At the vdW-DF-cx level, Zr4CN3 (C2/m) shows a volume of 12.2 Å³/atom.
According to PBE+D3, a 2D slab of ordered In0.5Ga0.5S (bilayer, 0° twist, S atop S) (remark: doubtful) has an ionization energy of 6.40 eV.
At the LDA level, a 2D slab of Cr2S2Se (remark: doubtful: the cells may be in different spin or electronic states, so their differences needn't come from the stated change) shows a work function of 5.31 eV.
According to PBEsol, Fe2MnCoPd2Ni2 (Pmmm) (2 + 2 superlattice) has a volume of 12.0 Å³/atom.
At the LDA level, Mg4SSeTe2 (P4mm) (remark: doubtful: it includes the strain energy of another functional's geometry) shows an energy of formation of -1.07 eV/atom.
At the PBEsol+D3(BJ) level, a sheet of GaSe shows a calculated smallest direct gap of 2.454 eV.
At the PBE+D3(BJ) level, a 2D slab of MoSe2 (bilayer, 180° twist, Se on top of Mo) shows an electron affinity of 3.96 eV.
According to HSEsol, a 2D slab of PtSe2 (180°-twisted bilayer with Se directly above non-interfacial Se) (remark: doubtful) has an electron affinity of 4.50 eV.